First-principles data

Within r²SCAN on r²SCAN+rVV10 geometries, a free-standing (100) film of 6 cation layers cut from polar orthorhombic (Pca21) HfO2 (polar axis c, with 4 H2O taken up on each face per 25 Å² cell) (remark: the same calculation in r2SCAN+rVV10 missed its lab check; the bare film is only metastable) is found to have an energy of adsorption on the initially bare film, per H2O (negative when energetically favoured) of -1.066 eV.

Within PBEsol on r²SCAN+rVV10 geometries, a vacuum-separated ZrO2 (010) slab containing 4 cation planes and constructed from the non-centrosymmetric orthorhombic structure (space group Pca2_1) (polar axis along c, 2 H2O adsorbed on each surface per 27 Å² cell) (remark: the same calculation in r2SCAN+rVV10 missed its lab check; the bare film is only metastable; it may have no barrier to the lower form; only metastable) is found to have an energy of adsorption on the initially bare film, per H2O (negative when energetically favoured) of -1.562 eV.

a vacuum-separated Hf0.5Zr0.5O2 (101) slab containing 5 cation planes and constructed from the tetragonal structure (space group P42/nmc) (indices based on a 3.6 × 3.6 × 5.2 Å unit cell, layered Hf/Zr ordering, 3 adsorbed HCl per face, 45 Å² surface cell) was studied in r²SCAN+rVV10 (remark: not checked against measurements; the bare film is only metastable; it may have no barrier to the lower form; only metastable), where its energy of adsorption on the initially bare film, per HCl (negative when energetically favoured) equals -1.503 eV.

Within PBEsol on r²SCAN+rVV10 geometries, the 6-cation-layer free-standing (001) slab of C2/m θ-Al2O3 (indexing cell 11.8 × 2.9 × 5.6 Å, surface cell 2×1, HCl coverage per face: 2 per 34 Å²) (remark: not checked against measurements) is found to have an energy of adsorption on the initially bare film, per HCl (negative when energetically favoured) of -2.109 eV.